Simulation summary

Formula & Symmetry & System & Theory & Volume per atom [Å³/atom] \\
\hline
AsRuO$_{3}$ & R3m & +1.6% biaxial strain in the (0001) plane & PET-MAD-S 1.6 (machine-learned potential) & 13.5 \\